First-principles data

According to r2SCAN+rVV10, a free-standing (10-10) film of 7 cation layers cut from wurtzite (P63mc) AlN (bare) (remark: not checked against measurements) has a longitudinal surface stress along the 3.10 Å edge of the surface cell (negative if compressive) of -2.74 N/m, a surface stress component perpendicular to the 3.10 Å axis (positive in tension) of -1.04 N/m and a magnitude of the shear component of the surface stress along the 3.10 Å axis of 0.00 N/m.